Simulation summary

1. Pb4SnSeTe4 in Imm2: GFN1-xTB (tight binding) lowest q = 0 optical phonon frequency ν_opt (minus sign if imaginary) -66.09 1/cm
2. tantalum titanium nitride (TaTiN2) in Imm2, orthorhombic: optB88-vdW DOS near EF (about ±0.2 eV) 0.681 states/eV per atom, mean Fermi velocity ⟨vF⟩ 2.426 10⁵ m/s, isotropic shear modulus μ (Hill approximation) 193.7 GPa, Young's modulus (Voigt–Reuss–Hill average) 478.0 GPa, Poisson's ratio from the Hill-averaged bulk and shear moduli 0.234, longitudinal sound velocity vl (polycrystalline) 7.385 km s⁻¹
3. Tl2ClBr in P4mm, tetragonal: PET-MAD-S 1.6 (machine-learned potential) volume per atom 30.2 Å³ per atom
4. strontium hafnium zirconium oxide (Sr2HfZrO6) in P4/mmm, tetragonal, on the lattice of Ba2HfZrO6: HSE06@PBE computed min. direct gap 5.268 eV
5. zircon-type gadolinium vanadate, -1% biaxial strain in the (001) plane: PBE strain perpendicular to the (001) plane 0.589 %
6. MnPd intermetallic in R-3m, rhombohedral: PBE (remark: not the ground state) mass density 8.805 g cm⁻³, ⟨dNN⟩ 2.700 Å, lattice parameter a 2.871 Å, lattice parameter c 12.79 Å, average nearest-neighbor distance at the 12-coordinate Mn site 2.786 Å
7. TiCo2Al intermetallic in P4/mmm, tetragonal, +2% biaxial strain in the (001) plane: PBE volume per atom 12.6 Å³ per atom
8. Cd3Hg3S5Se in P3m1: Stillinger-Weber (force field) B0 62 GPa